Formula & Case & Theory & Remark & Standard deviation over sites beside voids of the formation energy (charge 0, as two hydroxyls) [eV] & Standard deviation over sites beside voids of the formation energy (charge 0, as a whole molecule) [eV] \\
\hline
one extra H2O molecule (intact or dissociated into two OH groups) in low-density a-InGaZnO$_{4}$ (4.75 g/cm³) & Fermi level at the conduction band minimum, against water vapour & DFT (r2SCAN) & a learned potential made the glass; not checked against measurements, and a related check on crystals missed; without dispersion & 0.35 & 0.18 \\